DFT results

We ran B3LYP on K2Mn(SO4)2·2H2O (space group P-1) and found that its calculated electronic band gap is 5.93 eV.